First-principles data

We ran r²SCAN+rVV10 shifted to the HSE06 gap on In2Se5 (I4/m, no. 87) and found that its n(E ⊥ c) at 589 nm is 4.29 and its refractive index along the c axis at 589 nm is 3.08.
We ran r²SCAN+rVV10 shifted to the HSE06 gap on SrGa2Cl8 (P2/c, no. 13) and found that its n (λ = 589 nm, E at 5° to a) is 1.72, its refractive index (589 nm, nearly ⊥ ab plane) is 1.73 and its index of refraction for b-polarized light (589 nm) is 1.74.